At the r2SCAN level, Nb6Cr in C2/m, monoclinic shows a Cr-site bond length averaged over the 8 nearest neighbours of 2.722 Å.
According to r2SCAN, CrW2 in C2/m, monoclinic has a Cr-site bond length averaged over the 8 nearest neighbours of 2.649 Å.